Simulation summary

r²SCAN gives AlNbO4 (Cmmm, no. 65) (using the TiNbO4 cell parameters) an average nearest-neighbor distance of 1.973 Å and an average nearest-neighbor distance at the 6-coordinate Al site of 1.990 Å.
r²SCAN gives ordered AlP0.4As0.2Sb0.4 (R3m, no. 160) (using the Ga5P2AsSb2 cell parameters) an average nearest-neighbor distance of 2.456 Å and an average nearest-neighbor distance at the 4-coordinate Al site of 2.504 Å.
r²SCAN predicts that LaRu2 (Fd-3m, no. 227) (using the LaCo2 cell parameters) has an average nearest-neighbor distance of 2.742 Å and an average nearest-neighbor distance at the 6-coordinate Ru site of 2.593 Å.
r²SCAN gives Ca3Hg2P4 (C2/m) (on the lattice of Ca3Zn2P4) an average nearest-neighbor distance of 2.576 Å and an average nearest-neighbor distance at the 4-coordinate Hg site of 2.609 Å.
r²SCAN predicts that TiN (P-6m2, no. 187) (using the MoN cell parameters) has an average nearest-neighbor distance of 2.179 Å and an average nearest-neighbor distance at the 6-coordinate Ti site of 2.179 Å.
r²SCAN+D3(BJ) gives HfZrTiS6 (Cm, no. 8) (+2.4% strain along the [010] axis, no transverse cell relaxation) an average nearest-neighbor distance of 2.484 Å, a shortest Zr nearest-neighbour distance of 2.529 Å and a maximum first-shell bond length around zirconium of 2.582 Å.
r²SCAN gives BaAu2O4 (I41/a, no. 88) (+2.4% strain along the [001] axis, no transverse cell relaxation) an average nearest-neighbor distance of 2.126 Å, a shortest Ba nearest-neighbour distance of 2.768 Å and a maximum first-shell bond length around barium of 2.830 Å.
r²SCAN gives CuAgGeS2Te (Cm) (+3% biaxial strain in the (010) plane, other dimensions held) an average nearest-neighbor distance of 2.391 Å, a shortest Ge nearest-neighbour distance of 2.236 Å and a maximum first-shell bond length around germanium of 2.271 Å.
r²SCAN predicts that CaNi4O8 (R-3m) (+1.5% biaxial strain in the (0001) plane, other dimensions held) has an average nearest-neighbor distance of 1.933 Å, a shortest Ca nearest-neighbour distance of 2.385 Å and a maximum first-shell bond length around calcium of 2.385 Å.
r²SCAN predicts that Zn2HgSTe2 (Imm2, no. 44) (using the Cd2HgSTe2 cell parameters) has an average nearest-neighbor distance of 2.689 Å and an average nearest-neighbor distance at the 4-coordinate Zn site of 2.710 Å.
r²SCAN predicts that rock-salt ZrN (+3% strain along the [111] axis, no transverse cell relaxation) has an average nearest-neighbor distance of 2.316 Å, a shortest Zr nearest-neighbour distance of 2.316 Å and a maximum first-shell bond length around zirconium of 2.316 Å.
r²SCAN predicts that Ti3CuN (P63/mmc) (on the lattice of Ti3AuN) has an average nearest-neighbor distance of 2.226 Å and an average nearest-neighbor distance at the 12-coordinate Cu site of 2.914 Å.
r²SCAN predicts that Mg2CoZn2Hg (C2/m) (on the lattice of Mg2CoZn2Cu) has an average nearest-neighbor distance of 2.584 Å and an average nearest-neighbor distance at the 12-coordinate Hg site of 2.699 Å.
GGA-PBEsol predicts that SnIrF6 (R-3, no. 148) (using the PbIrF6 cell parameters) has an average nearest-neighbor distance of 2.002 Å and an average nearest-neighbor distance at the 6-coordinate Sn site of 2.355 Å.
HSE predicts that HZnOF (Pnma, no. 62) (sheared by +4.5% between the [100] and [010] axes) has an average nearest-neighbor distance of 1.457 Å, a shortest F nearest-neighbour distance of 1.878 Å and a maximum first-shell bond length around fluorine of 1.878 Å.
r²SCAN predicts that Na2CdSnS4 (I-4, no. 82) (sheared by +2.25% between the [110] and [001] axes) has an average nearest-neighbor distance of 2.512 Å, a shortest Na nearest-neighbour distance of 2.726 Å and a maximum first-shell bond length around sodium of 2.834 Å.
r²SCAN predicts that W2Nb2CN3 (Amm2, no. 38) (using the Ta2Nb2CN3 cell parameters) has an average nearest-neighbor distance of 2.221 Å and an average nearest-neighbor distance at the 6-coordinate W site of 2.219 Å.
r²SCAN predicts that Sc3HfZr2Ni6 (C2/m, no. 12) (remark: doubtful: the cells may differ in a second way, such as a distortion that only some of them made, so their differences needn't come from the stated change) has an average nearest-neighbor distance of 2.670 Å.
GGA-PBEsol predicts that Dy2ScInO (P4/mmm, no. 123) has an average nearest-neighbor distance of 2.487 Å.
r²SCAN predicts that In2AlBAs4 (Amm2) (on the lattice of In2AlBP4) has an average nearest-neighbor distance of 2.250 Å and an As-site bond distance averaged over the first neighbor shell of 2.268 Å.
r²SCAN predicts that hexagonal Y2O3 (P-3m1, no. 164) (sheared by +3.6% between the [0001] and [11-20] axes) has an average nearest-neighbor distance of 2.259 Å, a shortest Y nearest-neighbour distance of 2.196 Å and a maximum first-shell bond length around yttrium of 2.621 Å.
GGA-PBEsol predicts that AlAsTe2 (R3m, no. 160) (using the TlAsTe2 cell parameters) has an average nearest-neighbor distance of 2.863 Å and an average nearest-neighbor distance at the 6-coordinate Al site of 3.266 Å.
r²SCAN predicts that ZrMgSi (P-6m2, no. 187) (using the ZrZnSi cell parameters) has an average nearest-neighbor distance of 2.506 Å and an average nearest-neighbor distance at the 3-coordinate Mg site of 2.295 Å.
r²SCAN gives Zr6CB5 (P4/mmm, no. 123) (using the Zr6CN5 cell parameters) an average nearest-neighbor distance of 2.282 Å and an average nearest-neighbor distance at the 6-coordinate B site of 2.309 Å.
r²SCAN gives Ba2LuPO6 (Fm-3m, no. 225) (using the Ba2LuSbO6 cell parameters) an average nearest-neighbor distance of 2.107 Å and an average nearest-neighbor distance at the 6-coordinate P site of 1.824 Å.
HSE predicts that LiCuP2 (C2/m, no. 12) (using the LiAuP2 cell parameters) has an average nearest-neighbor distance of 2.355 Å and an average nearest-neighbor distance at the 2-coordinate Cu site of 2.288 Å.
r²SCAN predicts that CsLuO2 (R-3m, no. 166) (using the CsLaO2 cell parameters) has an average nearest-neighbor distance of 2.621 Å and an average nearest-neighbor distance at the 6-coordinate Lu site of 2.414 Å.
r²SCAN predicts that AlSbO3 (R3m) has an average nearest-neighbor distance of 1.891 Å, a cell parameter a of 5.387 Å, a c-axis length of 6.771 Å and an average nearest-neighbor distance at the 6-coordinate Al site of 1.939 Å.
GGA-PBEsol gives Ru4NiPdAl4 (Amm2, no. 38) (-1.5% strain along the [001] axis, no transverse cell relaxation) an average nearest-neighbor distance of 2.531 Å, a shortest Al nearest-neighbour distance of 2.507 Å and a maximum first-shell bond length around aluminum of 2.554 Å.
r²SCAN+D3(BJ) predicts that TiSSe (P63mc) (on the lattice of SnSSe) has an average nearest-neighbor distance of 2.526 Å and an average nearest-neighbor distance at the 6-coordinate Ti site of 2.553 Å.
r²SCAN predicts that NiCu2 (I4/mmm, no. 139) (-2.4% strain along the [110] axis, no transverse cell relaxation) has an average nearest-neighbor distance of 2.455 Å, a shortest Cu nearest-neighbour distance of 2.455 Å and a maximum first-shell bond length around copper of 2.529 Å.
r²SCAN gives TaTi2C (P63/mmc) (on the lattice of TaMo2C) an average nearest-neighbor distance of 2.317 Å and an average nearest-neighbor distance at the 3-coordinate Ti site of 2.106 Å.